Simulation summary

LaVO3, (100) film, about 8 Å thick, with Se for the outermost O / DFT (PBEsol) / work function: 5.13 eV
Ga3Fe7 in C2/m, #12, (100) surface plane, 12.7-Å-thick slab / BEEF-vdW / work function: 4.47 eV
SrCd2Ge2 in I4/mmm, (100) surface, 8.9 Å film / rev-vdW-DF2 / work function: 3.57 eV
ReWS3Se in Cm, #8, 2D sheet, 3 layers thick / DFT (r2SCAN) (remark: doubtful) / work function: 4.10 eV